Simulation summary

Compound, Symmetry, System, Functional, Remark, Result, measured
V₂MoO₈, Cmm2, "(001) plane strained biaxially by +2%, remaining dimensions unchanged", DFT (LDA), -, ΔE vs. the undeformed cell 14.44 meV atom⁻¹; average in-plane stress (tensile positive) 9.142 GPa, -
Rb₂AgBr₃Cl, Amm2, -, DFT-PBEsol, -, E_f -1.27 eV/atom, -
MgHgTe₂, P3m1, at p = 1 GPa, DFT (r2SCAN), -, lattice parameter a 4.579 angstrom; unit-cell parameter c 7.454 angstrom; ρ 5.891 g/cm^3; nearest-neighbor distance averaged over all atoms 2.791 angstrom; shortest Hg–X distance (X in the first shell) 2.823 angstrom; distance from Hg to its farthest first-shell neighbor 2.831 angstrom, -
CaGeF₆, Fm-3m, -, hybrid DFT (HSE06), -, calculated Eg^dir 8.790 eV, -
NbTiZnIn, P4mm, -, DFT (r2SCAN), -, E_f -0.17 eV/atom, -
Ca₂N₂F, C2/c, +1% (001) biaxial strain, hybrid DFT (HSE06), -, mean density of states in a window of roughly ±0.2 eV centred on EF 0.148 states/eV per atom; ΔE vs. the undeformed cell 1.081 meV atom⁻¹; average in-plane stress (tensile positive) 1.148 GPa, -
Hf₄Ge₃C, Pm-3m, -, PET-OMAD-S (machine-learned potential), -, bulk modulus 139 GPa, -
SrCdZn₂In, Imm2, -, MACE-MPA-0 (machine-learned potential), -, lowest ω_opt(Γ) (< 0 if imaginary) 52.85 cm⁻¹, -
Ba₂SeH₂, P-3m1, -, optB88-vdW, -, cell volume per atom 27.3 Å³ per atom, -
Zr₃Pd₄As₄, I-42m, -, DFT-PBEsol, -, lowest ω_opt(Γ) (< 0 if imaginary) 88.71 cm⁻¹, -
L12 HfPt₃, -, -, SG4, -, mean density of states in a window of roughly ±0.2 eV centred on EF 0.057 states/eV per atom, -
CoTe, P63/mmc, -, DFT (LDA), without LO-TO splitting, ω_max(Γ) 257 cm⁻¹, -
CdSnSb2, I-42d, -, DFT (LDA), -, cell volume per atom 33.4 Å³ per atom, -
In₂AlAs₂P, Cm, -, DFT-PBEsol, -, hole conductivity effective mass (directional harmonic mean) 0.117 m_e; polycrystalline shear modulus in the Voigt-Reuss-Hill approximation 32.46 GPa; VRH Young's modulus 83.44 GPa; isotropic Poisson ratio (VRH) 0.285; empirical Vickers hardness estimate 4.901 GPa, -
AgZn2InS4, I-42m, -, DFT-PBEsol, -, C13 62.13 GPa; C33 93.53 GPa; C44 33.75 GPa; isotropic Poisson ratio (VRH) 0.348; vL (polycrystal) 4.696 km/s; polycrystalline transverse sound velocity 2.265 km/s, -
ZnGa2Se4, P-42m, -, AM05, -, calculated bandgap 1.23 eV, "ZnGa2Se4 (phase not stated): band gap 2.2 eV (298 K, approximate)"